{"compound": "Ba2Cu3O5", "space_group": "Cmmm, No. 65", "method": "r²SCAN", "distance to the next valence band of its spin [eV]": 0.32}
{"compound": "Ba2FeRuO6", "space_group": "Fm-3m, No. 225", "method": "r2SCAN+U", "distance to the next valence band of its spin [eV]": 0.04}